First-principles data

compound & symmetry & system & theory & result \\
\hline
zircon-type ScAsO4 & I41/amd & neutral O vacancy, 36-atom cell & r²SCAN & maximum host-atom displacement 0.328 Å \\
Al3Ga2N5 & R3m, #160 & N_i^{×} center, supercell size: 40 atoms, reference: pure elements & PET-OMat-S+D3(BJ) (machine-learned potential) & ΔE_f 4.47 eV \\
Al3RhRu2 & P-3m1, #164 & V_Rh^{×} center, 36 atoms/cell & HSE12s & electronic density of states near the Fermi level (within about 0.4 eV) 0.278 states/eV per atom \\
I6K2NaY & R3, #146 & Te_I center (site 2 of 2), 1/18 substitution & HSE & calculated widest DOS gap near the Fermi level E_F 2.294 eV; calculated electronic gap between occupied and empty levels 1.294 eV; total spin moment per cell 1 μ_B; max. atomic spin moment m_s 0.617 μ_B \\